First-principles data

| Formula | Functional | Shortest interfacial O–Ni bond, adsorbate O to surface Ni [angstrom] | C–H bond length in the adsorbate [angstrom] | C–C bond length in the adsorbate [angstrom] | C–O bond length in the adsorbate [angstrom] |
|---|---|---|---|---|---|
| CH<sub>3</sub>CH<sub>2</sub>O adsorbed on the Ni(111) surface | rev-vdW-DF2 | 1.95 | 1.10 | 1.51 | 1.45 |